Crystal	Symmetry	System	Method	Remark	net unpaired spin inside the atomic Voronoi polyhedron [electrons]	N$_d$↑ − N$_d$↓ in the atom's PAW sphere [electrons]
monoclinic HfO2	P21/c	In on Hf's site next to Sc on Hf's site, charge -1, spin 1/2, about C1 symmetry, nucleus: Hf with 7 O at 2.02 to 2.28 Å, 4.63 Å from the atom with the most spin	hybrid DFT (HSE06)	a lower, rearranged state exists	0.002	0.001